When the initial uptake of bis(acetylacetonato)dioxomolybdenum with no inhibitor on bare cubic TaN(100), distorted versus amorphous Si3N4 with 4.3 NH2 and 4.3 NH per nm² (precursor at 10 Pa) is calculated with transition-state theory on r²SCAN+rVV10 (no better than guessing on published processes) (remark: this method missed its lab check on sticking probabilities; first steps on ideal surfaces, not a film's selectivity; one patch of a glass that a learned potential made; the slab has a lower form; this approach missed its lab check on selectivity; uptake on Si3N4 may be too low; uptake on TaN(100) may be too high), the log₁₀ of the uptake-rate ratio of TaN(100) to Si3N4 at 150 °C is 1.2, the log₁₀ of the uptake-rate ratio of TaN(100) to Si3N4 at 250 °C is 2.2 and the log₁₀ of the uptake-rate ratio of TaN(100) to Si3N4 at 350 °C is 3.0.